DFT results

Ni2Al3 (space group P-3m1), Al on Ni's site paired with one Ni vacancy
functional: DFT-r2SCAN
remark: not checked against measurements; a lower path may exist
migration volume in the basal plane: 2.0 Å^3
effective attempt frequency from the Vineyard formula, within the basal plane: 36 THz
modulus of the saddle-point imaginary phonon frequency for migration perpendicular to the c axis: 3.1 THz

Al-Zr compound Al3Zr (space group I4/mmm), Al_i, Strukturbericht D0_23
functional: DFT-r2SCAN
remark: not checked against measurements; a lower path may exist
migration volume along c: 6.7 Å^3
ν* (Vineyard), ∥ c: 2.4 THz
magnitude of the imaginary frequency at the saddle point along c: 3.5 THz